LDA gives Bi$_{Te}$ (next to 4 Zn) in trigonal magnesium cadmium zinc telluride (MgCdZn$_{2}$Te$_{4}$) (P3m1) (1 out of 16) a calculated gap between filled and empty levels of 0.000 eV.
r2SCAN predicts that Si$_{Se}$ in stannite Cu$_{2}$ZnSnSe$_{4}$ (1 out of 16) has a calculated gap between filled and empty levels of 0.000 eV.